I* on Al-terminated Al$_3$Ta(110) with C preadsorbed at a coverage of 8.6 nm⁻², simulation cell of 1.4 nm² in the surface plane | rev-vdW-DF2 (remark: the surface itself rearranges; the layer rearranges into a lower form than its reference; the layer has a lower arrangement that the search missed; may include a further rebuilding of the surface) | work function change upon adsorption, ΔΦ -0.12 eV | wavenumber of the stiffest harmonic adsorbate mode 119 cm-1
W(CO)$_6$(ads) on clean Al(111), non-dissociative adsorption, θ = 0.91 nm⁻² | r²SCAN+rVV10 (remark: at best metastable, as a reacted form is lower in r2SCAN+rVV10) | adsorption-induced work function change -0.11 eV
Ti(N(CH3)2) adsorbed on Al-terminated Al3Ti(110) precovered with 8.6 C per nm², simulation cell of 1.4 nm² in the surface plane | rev-vdW-DF2 (remark: the surface itself rearranges; the layer rearranges into a lower form than its reference; the layer has a lower arrangement that the search missed; may include a further rebuilding of the surface) | work function change upon adsorption, ΔΦ -0.35 eV | wavenumber of the stiffest harmonic adsorbate mode 2979 cm-1
Ta(NtBu)(NEt2)3 adsorbed on bare Ti(0001), coverage 0.64 per nm², intact | r²SCAN+rVV10 (remark: the slab's magnetism is unchecked; the slab's magnetism is probably much exaggerated; at best metastable, as a reacted form is lower in r2SCAN+rVV10) | adsorption-induced work function change -1.61 eV | magnitude of the net Hirshfeld spin moment on the adsorbate 1.33 μB
adsorbed Al(Me-amd)(C$_2$H$_5$) on the aluminum-terminated (100) face of NiAl, Me-amd: N,N'-dimethylacetamidinate | rev-vdW-DF2 | adsorbate-induced work function change, one adsorbate per 1.0 nm² -0.47 eV | wavenumber of the stiffest harmonic adsorbate mode 2997 cm-1